DFT results

compound & symmetry & system & functional & reduction limit V$_{red}$ (vs. Al) [V] & gravimetric aluminum storage capacity in the initial reduction step [mAh/g] \\
\hline
Ta2CSe & R-3m & metal: Al & r²SCAN & 0.23 & 118 \\